transition state of the gas-phase silylation WH2Cp2 + Si2H6 → WH(SiH3)Cp2 + SiH4, singlet-state reaction by ωB97X-D3(BJ) => W-H distance (breaking bond) 1.73 Å, W-H Mayer bond order (breaking bond) 0.55, Si-Si distance (breaking bond) 2.72 Å, Si-Si Mayer bond order (breaking bond) 0.59, W-Si distance (forming bond) 2.72 Å, W-Si Mayer bond order (forming bond) 0.64
diamond cubic Si, Se-O pair (Se$_{\mathrm{Si}}$–O$_{\mathrm{i}}$), charge +1, Cs symmetry, local vibrational mode: the 2nd highest of 2, mostly of atoms other than the defect's O by DFT (r2SCAN) => share of the mode's kinetic energy (on a Si 1.64 Å from the defect's O) 0.46, share of the mode's kinetic energy (on a Si 1.60 Å from the defect's O) 0.43, share of the mode's kinetic energy (on the defect's O) 0.09
an isolated pair of neutral Cr and Se atoms, lowest electronic state found, relative to the separate atoms by scalar-relativistic PBE0 (remark: not checked against measurements) => interaction energy (1.2 Å apart) 44.01 eV, interaction energy (1.3 Å apart) 27.73 eV, interaction energy (1.4 Å apart) 16.87 eV, interaction energy (1.5 Å apart) 9.823 eV, interaction energy (1.6 Å apart) 5.064 eV, interaction energy (1.8 Å apart) -0.130 eV
amorphous InGaZnO4 (cooled at 3 K/ps), Ga atom (with a share of the trapped electrons; neighbours O at 1.88, 1.94 and 1.97 Å; nearest metal Zn at 2.44 Å; 1.76 Å from the defect) at an O vacancy (charge 0; the missing O was bonded to 1 In, 1 Ga and 2 Zn; nearest metals Zn at 1.7 Å, Ga at 1.8 Å, Zn at 2.3 Å, In at 2.4 Å and Zn at 2.9 Å) by DFT (r2SCAN) (remark: not checked against measurements; a learned potential made the glass; with the core hole its sign may differ) => initial-state Ga 1s binding-energy shift (relative to its element's mean in the defect-free film) 0.38 eV, initial-state Ga 1s binding-energy shift (relative to the same atom without the defect) 0.21 eV